DFT results

According to DFT-r2SCAN, K<sub>3</sub>LiSi<sub>4</sub> [Pnma] has an effective electron mass in the b direction of 0.71 m₀, a m<sub>e</sub>*[001] of 0.77 m₀ and a m<sub>e</sub>*[100] of 1.3 m₀.
At the r2SCAN+U level, CaNiO<sub>7</sub>P<sub>2</sub> [P-1] shows an antiferromagnetic ordering temperature of 9.4 K, a T<sub>ord</sub> (mean field) of 16 K, a Curie–Weiss temperature of -5.5 K, a magnon bandwidth W of 5.6 meV, a highest magnon speed of 2.0 km s⁻¹ and a slowest spin-wave velocity v<sub>sw</sub> of 0.77 km s⁻¹.